DFT results

With r2SCAN, we obtain for ordered Hg0.25Zn0.75S0.25Te0.75 (space group No. 38) (remark: without LO-TO splitting) a highest-frequency Γ mode without LO–TO splitting of 274 1/cm.
Calculations on TiRhCuSi2 (space group No. 119) with PET-OMat-S (machine-learned potential) (remark: without LO-TO splitting) yield a highest-frequency Γ mode without LO–TO splitting of 540 1/cm.
Calculations on MgZr2Ti (space group No. 123) with r2SCAN (remark: without LO-TO splitting) yield a highest-frequency Γ mode without LO–TO splitting of 249 1/cm.
Calculations on Nb4ZnGeC2 (space group P-6m2) with PET-OMat-S (machine-learned potential) (remark: without LO-TO splitting) yield a highest-frequency Γ mode without LO–TO splitting of 620 1/cm.
Calculations on VAsP (space group C2/m) with PET-OMAD-S (machine-learned potential) (remark: without LO-TO splitting) yield a highest-frequency Γ mode without LO–TO splitting of 400 1/cm.
With PBEsol, we obtain for B2PSb (space group No. 160) (remark: without LO-TO splitting) a highest-frequency Γ mode without LO–TO splitting of 777 1/cm.
With PBEsol, we obtain for Y3LiAl3Ge2 (space group No. 189) (remark: without LO-TO splitting) a highest-frequency Γ mode without LO–TO splitting of 436 1/cm.
With LDA+U, we obtain for In2MnZnF6 (space group No. 225) (remark: without LO-TO splitting) a highest-frequency Γ mode without LO–TO splitting of 509 1/cm.
With Stillinger-Weber (force field), we obtain for ordered CdS0.4Se0.6 (space group No. 160) (under biaxial strain of +0.5% in the (0001) plane) (remark: without LO-TO splitting) a highest-frequency Γ mode without LO–TO splitting of 364 1/cm.
Calculations on ScRhTe (space group F-43m) with r2SCAN (remark: without LO-TO splitting) yield a highest-frequency Γ mode without LO–TO splitting of 224 1/cm.
Calculations on CsKS (space group P4/nmm) with PBEsol (remark: without LO-TO splitting) yield a highest-frequency Γ mode without LO–TO splitting of 188 1/cm.
With SevenNet-l3i5 (machine-learned potential), we obtain for LiSi2P3 (space group No. 44) (remark: without LO-TO splitting) a highest-frequency Γ mode without LO–TO splitting of 489 1/cm.
Calculations on InZn2 (space group No. 12) with LDA (remark: without LO-TO splitting) yield a highest-frequency Γ mode without LO–TO splitting of 145 1/cm.
With r2SCAN, we obtain for Nb9Fe2Ru (space group C2/m) (remark: without LO-TO splitting) a highest-frequency Γ mode without LO–TO splitting of 269 1/cm.
With PET-OMat-S (machine-learned potential), we obtain for Hg5ZnS5Te (space group No. 8) (in the unit cell of Pb5ZnS5Te) (remark: without LO-TO splitting) a highest-frequency Γ mode without LO–TO splitting of 297 1/cm.
With r2SCAN, we obtain for polar orthorhombic HfO2 (space group No. 29) ([100]–[010] shear strain: +2.4%) (remark: without LO-TO splitting) a highest-frequency Γ mode without LO–TO splitting of 744 1/cm. Experimentally, unstrained HfO2 (monoclinic, P21/c) has a highest zone-centre phonon of 774 cm⁻¹ (highest Raman-active mode, Raman spectroscopy).